DFT results

Formula  System  Method  Remark  ⁶⁹Ga quadrupole coupling constant [MHz]  Asymmetry parameter η  Voronoi spin population of the atom [electrons]  net s-electron spin within the atom's projector augmented-wave sphere [electrons]  p contribution to the site's PAW-sphere spin magnetisation [electrons]  Atomic d spin population ρd (PAW sphere) [electrons]
wurtzite GaN  F at the N position (F_N), charge +1, spin 1/2, about Cs symmetry, nucleus: Ga with 3 N at 1.90 to 1.91 Å and 1 F at 2.07 Å, 3.44 Å from the atom with the most spin, mean of 2 alike  HSE06  this charge is never the stable one  75.6  0.05  0.037  0.003  0.013  0.002